crystal & system & method & remark & ratio of proton to deuteron diffusivity at 100 °C & ratio of proton to deuteron diffusivity at 200 °C & ratio of proton to deuteron diffusivity at 300 °C & ratio of proton to deuteron diffusivity at 400 °C \\
\hline
H interstitial in amorphous In2O3 & 180-atom supercell, sample 6 & r2SCAN + transition-state theory & a learned potential made the glass; not checked against measurements & 1.9 & 1.6 & 1.5 & 1.4 \\